{"compound": "bare Mo(110)", "system": "band of the C-C stretch of CH bonded to two C and Mo (mixed with the bend of CH bonded to two C and two Mo; the highest in wavenumber of 3 such; 2 modes per cell) at the reacting site after the step aniline → NHPh* + H* (aniline dissociates at a bond to H), 1.1 nm² cell", "method": "r2SCAN+rVV10", "remark": "such values missed their lab check in r2SCAN+rVV10; the product may have lower forms", "lower end of the band's harmonic frequency range [cm^-1]": 1400, "highest harmonic normal-mode frequency within the band [cm^-1]": 1432}